Simulation summary

crystal, functional, shortest bond from adsorbate C to surface Ta [Å], shortest bond from adsorbate N to surface Ta [Å], C-N bond length within the adsorbate [Å]
CN adsorbed on N-terminated ε-TaN(10-11), rev-vdW-DF2, 2.12, 2.13, 1.28